## Ca₃Zn₃Te₂O₁₂ [#230]
DFT (r2SCAN) results
heat of formation: -2.10 eV atom⁻¹